Simulation summary

Task: estimate the DD-RSH-CAM result for Sr4In6O12S [No. 217].
Answer: calculated band gap E_g 4.03 eV

Task: estimate the r²SCAN result for Au2ZnGeSe4 [Pmn21].
Answer: calculated band gap E_g 0.75 eV

Q: What does LDA give for Cu3Ag3Sn2In2 [No. 6]?
A: The calculated band gap E_g is 0.00 eV.

Q: What does GGA-PBEsol give for LaPdIn4Ga2 [No. 123]?
A: The calculated band gap E_g is 0.00 eV.

Experimentally, unstrained SrNi2P2 (phase not stated) has a band gap of 0 eV (a metal, no gap).
Task: estimate the rMS-RPBEl result for SrNi2P2 [I4/mmm] (+2.4% biaxial strain in the (110) plane, other dimensions held).
Answer: calculated band gap E_g 0.00 eV

Task: estimate the r²SCAN result for CrPt3 [No. 194].
Answer: calculated band gap E_g 0.00 eV

Task: estimate the r²SCAN result for Sc2TiC3 [P-3m1].
Answer: calculated band gap E_g 0.00 eV

In experiments on Mg0.2Zn0.8O (alloy, wurtzite, P63mc), the optical gap is 3.75 eV (film, 300 K, nominal composition, Mg fraction 0.1725 by EDX, Tauc plot of absorption).
Q: What does GGA-PBEsol give for ordered Mg0.2Zn0.8O [No. 71]?
A: The calculated band gap E_g is 1.24 eV.